Calculated properties

Ir3Ru (P6_3/mmc, No. 194) by r2SCAN → net magnetic moment 0.0 μB/atom
RhMn2Si (I-4m2, No. 119) by r2SCAN → volume 13 Å³/atom